DFT results

1. hexagonal S1 Zn1 [P63mc], shear displacement of 1/3[-1-123] across the (11-22) slip plane, d = 1.22 Å between the atomic planes on either side of the cut: DFT (r2SCAN) (remark: not checked against measurements) unstable SFE with out-of-plane relaxation only 1320 mJ/m², fractional slip displacement at the energy maximum, relaxed only along the plane normal 0.73, τ_max (relaxed only along the normal) 12.63 GPa